Q: What does HSE06 give for CuC<sub>4</sub>N<sub>10</sub>H<sub>10</sub>Br<sub>2</sub> [P-1]?
A: The max. abs. magnetic moment per Cu atom (within atomic spheres) is 0.65 μ_B.